DFT results

Within r²SCAN with HSE06 band edges, V_Bi in Bi2 Cl1 Er1 O4 (P4/mmm, #123) (at the chemical potential limit most favorable to the defect) (remark: further charges may be stable) is found to have a defect formation energy with EF halfway between the VBM and CBM of 3.77 eV.

Within r²SCAN+rVV10 with HSE06 band edges, I_S in molybdenite (molybdenum disulfide) (P6₃/mmc, #194) (at the chemical potential limit most favorable to the defect) is found to have a defect formation energy with EF halfway between the VBM and CBM of 1.86 eV.